{"compound": "Na4Li2PtAs4", "space_group": "P4/mnc", "system": "face: (0 0 1)", "method": "a learned potential, on slabs that it relaxed and DFT didn't", "⟨γ⟩_Wulff (MLIP-relaxed slabs, not DFT-relaxed) [J m-2]": 0.35, "surface area share of the dominant form in the equilibrium morphology (slabs relaxed by ML potential, not DFT) [%]": 61, "equilibrium crystal shape (ECS) flatness (slabs relaxed by ML potential, not DFT)": 1.13, "equilibrium morphology elongation (slabs optimised with an ML potential, not with DFT)": 1, "equilibrium morphology sphericity (slabs optimised by ML potential, not by DFT)": 0.91, "proportion of the equilibrium habit covered by {001} faces, based on MLP-relaxed slabs without DFT re-relaxation [%]": 11}
{"compound": "monoclinic ordered Ta5Te2.5Se6.5", "space_group": "#8", "method": "a learned potential, on slabs that it relaxed and DFT didn't", "⟨γ⟩_Wulff (MLIP-relaxed slabs, not DFT-relaxed) [J m-2]": 0.70, "surface area share of the dominant form in the equilibrium morphology (slabs relaxed by ML potential, not DFT) [%]": 41, "equilibrium crystal shape (ECS) flatness (slabs relaxed by ML potential, not DFT)": 2.17, "equilibrium morphology elongation (slabs optimised with an ML potential, not with DFT)": 1.02, "equilibrium morphology sphericity (slabs optimised by ML potential, not by DFT)": 0.84}